MACE-MPA-0 (machine-learned potential) gives ScInAl2N4 in I-4 a formation energy of -1.1 eV/atom.

rVV10 predicts that PtOS in #156 has a formation energy of -0.5 eV/atom.

PBEsol predicts that ordered CdS0.5Te0.5 in #156 (ε_biax = +1% in the (0001) plane) has a lattice constant a of 4.390 Å, a lattice constant c of 7.080 Å, a density of 5.404 g/cm³, a mean distance to the nearest neighbour of 2.604 Å, a shortest distance from Te to its first shell of neighbours of 2.761 Å and a longest distance from Te to its first shell of neighbours of 2.816 Å.

WC gives Pt3Ag2Cu7 in #115 a density of states within about 0.4 eV of the Fermi level of 0.404 states/eV per atom.

HSE06@PBE predicts that ordered MgBr1.5I0.5 in #156 (3 GPa) has a calculated band gap of 4.1 eV.

In the lab, unstrained CdS (P63mc) shows a band gap of 2.4 eV (295 K). HSE06 predicts that cadmium sulphide in #186 (in the HgS lattice) has a calculated band gap of 2.0 eV.

PET-OMat-S (machine-learned potential) predicts that HfMoN2 in #187 has a shear modulus (Hill average) of 124.1 GPa, a Young's modulus (Hill average) of 325.3 GPa, an elastic constant C11 of 436.6 GPa, an elastic constant C12 of 184.6 GPa, an elastic constant C13 of 208.0 GPa and an elastic constant C33 of 507.8 GPa.

MACE-MPA-0 (machine-learned potential) gives HfMo3N4 in #10 (remark: without LO-TO splitting) a highest zone-center phonon of 596 cm-1.